DFT results

* SrLaIr2Ga2 [P-3m1]: DFT-r2SCAN absorption of a small sphere in water (400 to 700 nm) 17 μm²/μm³, absorption of a small sphere in water (700 to 1350 nm) 5.8 μm²/μm³